According to DFT-LDA, the (110) face of manganese gallate (C2/m, No. 12) (d_slab = 11.5 Å) (remark: not the ground state; doubtful: it includes the strain energy of another functional's geometry) has a surface energy per unit area of 1.2 J m⁻². At the HSE12s level, the (110) face of V5RhPt4 (P4/mmm, No. 123) (d_slab = 3.8 Å) shows a theoretical energy band gap of 0.0 eV. According to hybrid DFT (HSE06), ZrNiSi (Imm2, No. 44) has a density of electronic states g(E) within roughly 0.4 eV on either side of the Fermi level of 0.438 states/eV per atom. According to MACE-MPA-0 (machine-learned potential), SrAsP2 (Cm, No. 8) has a vt (polycrystal) of 2.477 km/s and a Debye temperature derived from elastic moduli of 286.8 K. According to DFT (r2SCAN), the (110) face of francium astatide (Pm-3m, No. 221) (d_slab = 16.5 Å) has a surface energy per unit area of 0.1 J m⁻². At the rVV10 level, a neutral O interstitial in RbVOBr4 (C2) (28-atom cell, from the pure elements) shows an E_f of -0.5 eV. At the DFT (r2SCAN) level, the (110) face of half-Heusler ZrNiBi (d_slab = 4.4 Å) shows an average nearest-neighbor distance of 2.551 Å, a separation of the film's two opposite outermost atomic planes of 2.826 Å and a shortest interatomic distance d_min of 2.459 Å. According to DFT (PBEsol), La2WMoC3 (Cm, No. 8) has a B0 of 142 GPa. At the DFT (r2SCAN) level, Mn substituting for Ti (11-fold site) in Ti (P6/mmm) (1 in 36) shows a density of electronic states g(E) within roughly 0.4 eV on either side of the Fermi level of 1.057 states/eV per atom. At the DFT-LDA level, the (110) face of Ag4CuIn (P4/mmm, No. 123) (d_slab = 4.2 Å) shows a work function of 4.7 eV. At the vdW-DF-C09 level, the (100) face of HgTl4S2 (P-1, No. 2) (d_slab = 15.5 Å) shows an ionization potential (IP) of 4.4 eV. At the HSE06+D3 level, Sr2SnI6 (C2/m, No. 12) shows a volume of 46 Å^3/atom. According to LAK, Hf2Pt2InSb (I-42d, No. 122) has a theoretical energy band gap of 1.2 eV. At the DFT-LDA level, SrFeO2Cl (C2/m, No. 12) (remark: not the ground state) shows a net magnetization of 0.9 μB per atom. According to DFT (r2SCAN), the (10-11) surface of Sc6ReO12 (R-3) (11.7 Å film) has a largest atomic spin magnetic moment of 0.482 μ_B. According to DFT (r2SCAN), a neutral native hafnium interstitial in HfZr2 (P6/mmm, No. 191) (36-atom supercell) has a maximum host-atom displacement of 1.171 Å. At the DFT (r2SCAN) level, CsRbMgCrH6 (P3m1, No. 156) shows a formation energy from the elements of -0.3 eV atom⁻¹. According to DFT (r2SCAN), a palladium atom occupying a copper lattice site (next to 8 Cu and 4 Pt) in Pt2AuCu5 (I4/mmm, No. 139) (1 in every 20 substituted) has a ΔE_sub of -0.1 eV. According to hybrid DFT (HSE06), a (001) film of Ir2Ni (about 12 Å thick ({110} on the underlying cubic axes), with Pd for the outermost Ir) has a density of electronic states g(E) within roughly 0.2 eV on either side of the Fermi level of 0.743 states/eV per atom. According to DFT (PBEsol), the (110) face of ZrTiNbN3 (I4mm, No. 107) (d_slab = 8.8 Å) has a surface energy per unit area of 1.4 J m⁻². According to r²SCAN+SOC, SrAuAs (P63/mmc, No. 194) has a volume of 25 Å^3/atom. According to rMS-RPBEl, a neutral In vacancy (4-fold site) in ScIn2S4 (Imma) (28-atom cell, from the pure elements) (remark: doubtful: it includes the strain energy of another functional's geometry) has an E_f of -1.3 eV. At the DFT (r2SCAN) level, the (100) face of stannite copper cadmium germanium selenide (d_slab = 5.7 Å) shows an ionization potential (IP) of 5.4 eV. According to SevenNet-l3i5 (machine-learned potential), the (10-10) face of Fe6Co5Ni (P-3m1, No. 164) (d_slab = 3.4 Å) has a surface energy per unit area of 2.2 J m⁻². According to hybrid DFT (HSE06), Pb substituting for Hf (site 1 of 2) in Hf5TiN6 (R32) (1 in 20) has a density of electronic states g(E) within roughly 0.4 eV on either side of the Fermi level of 0.210 states/eV per atom. At the DFT (r2SCAN) level, a carbon atom occupying a nitrogen lattice site in ordered Hf2In0.5Ga0.5N (P-6m2, No. 187) (1 in every 8 substituted) shows a ΔE_sub of 1.0 eV. At the DFT (r2SCAN) level, a neutral H interstitial in Mn2CuGe (P4/mmm) (32-atom cell, from the pure elements) shows an E_f of -0.1 eV. At the hybrid DFT (HSE06) level, the (001) face of TiZnBi (I4/mmm, No. 139) (d_slab = 13.7 Å) shows a work function of 4.1 eV. At the DFT-LDA level, MgAgBi (F-43m, No. 216) (remark: doubtful: it includes the strain energy of another functional's geometry) shows a formation energy from the elements of -0.2 eV atom⁻¹. At the optB86b-vdW level, a lithium atom occupying a tin lattice site in NaCl-type tin(II) selenide (1 in every 16 substituted) (remark: doubtful: it includes the strain energy of another functional's geometry) shows a ΔE_sub of -1.1 eV. According to DFT (r2SCAN), a neutral antimony vacancy defect (site 1 of 2) in La8Sb5Te (I-4, No. 82) (28-atom simulation cell, with respect to the elemental phases) has an E_f of 4.1 eV. At the MS0 level, the (010) face of Ga2AlAsTe3 (Cm, No. 8) (d_slab = 10.2 Å) shows an E_vac − E_CBM of 4.1 eV.